Simulation summary

PBEsol on r²SCAN geometries gives Si on As's site at the antiphase boundary on (110) in AlAs in F-43m (after sliding sideways from the ideal structure, charge -1) (remark: not checked against measurements; the reference site may not be converged) a segregation energy (on the site nearest the fault plane, negative if bound) of -0.522 eV.

r²SCAN-D4//ωB97X-D3(BJ) predicts that the gas-phase protolysis ZrCl4 + HCOOH → Zr(HCOO)Cl3 + HCl (remark: the same calculation in ωB97M-V missed its lab check on transition metals' reaction enthalpies) has a reaction enthalpy at 298 K of 1.2 kJ/mol.

ωB97M-V//ωB97X-D3(BJ) gives the gas-phase ion-pair formation e⁻ + Al(NMe2) → Al⁺ + NMe2⁻ + e⁻ (remark: not checked against measurements) a thermochemical threshold energy at 0 K of 8.99 eV.

r²SCAN ΔSCF on HSE06 geometries predicts that an O atom (bonded to 2 Si at 1.63 to 1.67 Å with an angle of 135°; 3.5 Å from the defect's centre; 0.9 Å into the amorphous SiO2 from the Si/SiO2 interface at the channel's lower face) at a Si dangling bond (backed by three Si) (charge 0; spin moment 1 μB; 0.7 Å into the Si from the Si/SiO2 interface at the channel's lower face) in a stack of La-doped HfO2/SiO2 on Si(001) (remark: atoms' shifts narrowly missed their lab check; one small model of the interface; the mean of any spin-split line) has a core-level O 1s binding-energy shift (relative to the mean line inside the amorphous SiO2 on the channel's upper face without the defect) of -0.89 eV.

PBE0-D3(BJ)//ωB97X-D3(BJ) predicts that gaseous NiBr (name: nickel monobromide) (remark: not checked against measurements; the double hybrid and the other functionals disagree; a ground state's spin is unsure; not a one-electron transition, so may not be a spectrum's first strong band) has an anion vertical detachment energy of 1.64 eV.

one-shot HSE06 on r²SCAN+rVV10 orbitals and geometries predicts that a free-standing (110) film of 6 cation layers cut from tetragonal (P42/nmc) HfO2 (indexed on a 3.6 × 3.6 × 5.2 Å cell, with 2 × (O replaced by NH) on each face per 26 Å² cell) (remark: this method missed its lab check; it may have no barrier to the lower form; sensitive to the arrangement of H; only metastable; the k-mesh can miss a band edge) has an ionisation energy (from the bulk band edge, mean of both faces) of 7.26 eV.

r²SCAN predicts that Si dangling-bond defect backed by Ge, O and Si, one each, near the interface of HfO2/SiO2 on Si0.75Ge0.25(001) strained to Si (0.6 Å into the Si0.75Ge0.25 from interface 1, the upper (001) face of Si0.75Ge0.25 against SiO2, total charge -1, reaction: Si-H + H in a bond of the channel → bare Si + H2) (remark: one path at one site in one model; the bonds that change differ from those named; an end point may not be fully relaxed; the path dips below its end; the same calculation in HSE06 missed its lab check) has a reaction energy (final less initial state) of -0.99 eV.

r²SCAN gives BaTiO3 in P4mm, tetragonal (tetragonal perovskite structure, in tension along [100], other stresses relaxed) (remark: in r2SCAN the structure is unstable, or nearly so, even before it's strained) a strain energy (at 15% tensile strain) of 136.3 meV/atom, a strain energy (at 17.5% tensile strain) of 173.6 meV/atom, a strain energy (at 20% tensile strain) of 212.2 meV/atom, a strain energy (at 22.5% tensile strain) of 251.6 meV/atom, a strain energy (at 25% tensile strain) of 291.3 meV/atom and a strain energy (at 27.5% tensile strain) of 330.8 meV/atom.

r²SCAN+rVV10 predicts that (diethylamino)trimethylsilane adsorbed on clean Cu(111) (0.88 nm² supercell) has a molecular adsorption energy (negative if bound) of -0.90 eV.

CCSD(T)//PBE0-D3(BJ) predicts that the gas-phase reaction WOCl4(py) → WOCl4 + pyridine (py: pyridine) has a bond dissociation enthalpy at 298 K of 104.2 kJ/mol.

scalar-relativistic CCSD(T) predicts that an isolated system of one neutral potassium atom and one neutral gallium atom (lowest state found, head-on (180° c.m. scattering), c.m. energies) (remark: not checked against measurements) has a distance of closest approach (at 1000 eV) of 0.519 Å and a distance of closest approach (at 3000 eV) of 0.347 Å.

r²SCAN gives ZrO2 in the antipolar Pbca structure with a cation-site Ce doping level of 12.5% (cell and ions relaxed to zero stress, single Zr28Ce4O64 SQS cell) a shortest edge of the pseudocubic cell of 5.103 Å, a middle edge of the pseudocubic cell of 5.151 Å and a longest edge of the pseudocubic cell of 5.305 Å.